When a (11-20)-oriented surface of SrMgAu2Ge2 (strontium magnesium gold germanide) (space group No. 164) (t_film = 11.1 Å) is calculated with TM, the work function Φ is 3.9 eV. We ran HISS+SOC on a (100)-oriented surface of Y2Pt2In3 intermetallic (space group No. 12) (t_film = 9.5 Å) and found that its work function Φ is 3.8 eV. When a 2D slab of Pd5BiSe2 (palladium bismuth selenide) (space group No. 139) (layer number N = 1) is calculated with HSE06+D3(BJ), the work function Φ is 4.9 eV. We ran vdW-DF3-opt2 on a (100)-oriented surface of NbVC (niobium vanadium carbide) (space group No. 62) (t_film = 15.7 Å) and found that its work function Φ is 3.8 eV. We ran DFT (r2SCAN) on a (10-10)-oriented surface of ZrNi3Ge2 (zirconium nickel germanide) (space group No. 194) (t_film = 10.3 Å) and found that its work function Φ is 4.7 eV. When the (001) surface of LaIrIn2 (space group Cmcm) (16.3 Å film) is calculated with r2SCAN+SOC, the work function Φ is 3.9 eV. We ran DFT (r2SCAN) on a (110)-oriented surface of Co2AgAl3 intermetallic (space group No. 123) (t_film = 4.0 Å) (remark: doubtful) and found that its work function Φ is 4.6 eV. When a (11-20)-oriented surface of LaAuGe (lanthanum gold germanide) (space group No. 187) (t_film = 4.4 Å) is calculated with hybrid DFT (HSE06), the work function Φ is 3.5 eV. When the (010) surface of V2CuGa (space group P21/m) (9.4 Å film) is calculated with DFT (r2SCAN), the work function Φ is 3.9 eV. We ran DFT (r2SCAN) on a (100) slab of HfMo2Ga2 intermetallic (thickness ≈ 10 Å, indices referred to the ordered cell, Al substituted for the outermost Ga) and found that its work function Φ is 4.3 eV. When a (001)-oriented surface of YNi4Sn6 intermetallic (space group No. 121) (t_film = 9.3 Å) is calculated with optPBE-vdW, the work function Φ is 4.6 eV. We ran DFT-PBEsol on the (001) surface of Hf2CrN3 (space group Immm) (9.2 Å film) and found that its work function Φ is 3.5 eV. When a (10-10) slab of Zr6CO2 (thickness ≈ 15 Å, indices referred to the ordered cell, N substituted for the outermost O) is calculated with hybrid DFT (HSE06), the work function Φ is 3.0 eV. When W2MoGe2Si4(110) (space group No. 107) (t_film = 6.9 Å) is calculated with hybrid DFT (HSE06), the work function Φ is 4.3 eV. We ran hybrid DFT (HSE06) on a (100)-oriented surface of In8Sn3 intermetallic (space group No. 12) (t_film = 10.2 Å) and found that its work function Φ is 3.8 eV. When the (100) surface of TiPt2Cu (space group I4/mmm) (3.9 Å film) is calculated with DFT (r2SCAN), the work function Φ is 5.0 eV. We ran DFT (r2SCAN) on the (101) surface of La6Sn3O2 (space group I4/mmm) (14.3 Å film) and found that its work function Φ is 2.1 eV. When a (10-11)-oriented surface of RhPt2Al4 intermetallic (space group No. 166) (t_film = 10.8 Å) is calculated with DFT-PBEsol, the work function Φ is 4.0 eV. When substitutional indium on the zirconium site (InZr) in a sheet of ZrPtSSe3 (1 of 6 replaced) is calculated with BLYP (remark: doubtful), the work function Φ is 5.4 eV. We ran vdW-DF-cx on a (100)-oriented surface of Ba8Ca intermetallic (space group No. 139) (t_film = 6.4 Å) and found that its work function Φ is 0.6 eV. When the (100) surface of Ti2IrGe2 (space group P4/mnc) (12.8 Å film) is calculated with SOGGA, the work function Φ is 3.9 eV. We ran DFT (LDA) on the (11-20) surface of eta-Ti3N2 (space group R-3m) (7.5 Å film) and found that its work function Φ is 3.2 eV. When a (001) slab of CrIr2 intermetallic (~8 Å thick ({0001} of the parent hexagonal lattice)) is calculated with DFT (r2SCAN), the work function Φ is 5.2 eV. When the (11-20) surface of CuCoS2 (space group R-3m) (8.3 Å film) is calculated with DFT-PBEsol, the work function Φ is 5.3 eV.